Calculated properties

rev-vdW-DF2 gives SiH3N(CH3)2 on silicon-terminated CoSi2(111) with a pre-existing 1,4-diisopropyl-1,4-diazabutadiene (iPr-DAD) coverage of 0.7 per nm² (1.49 nm² cell, iPr-dad: 1,4-diisopropyl-1,4-diazabutadiene) (remark: it may split as it lands) a shortest bond from adsorbate N to surface Si of 2.09 Å, a C-N bond length within the adsorbate of 1.49 Å, a N-Si bond length within the adsorbate of 1.82 Å and a longest Si-H bond length within the adsorbate of 1.50 Å.